Calculated properties

Compound	Space group	Functional	Energy of formation [eV/atom]
Sr2CaCl6	I4/mmm	GGA-PBE	-2.3